DFT results

amorphous phase of InGaZnO4 (270 K/ps quench), Zn atom (bonded to 4 O; 3.94 Å from the defect) at an O vacancy (charge 0; the missing O was bonded to 1 In, 2 Ga and 1 Zn; nearest metals In at 1.2 Å, Ga at 1.7 Å, Ga at 2.3 Å, Zn at 2.6 Å and In at 3.6 Å); HSE06 on r²SCAN geometries (remark: such values missed their lab check; a learned potential made the glass); ⁶⁷Zn quadrupole coupling C_Q (eQV_zz/h): -22.1 MHz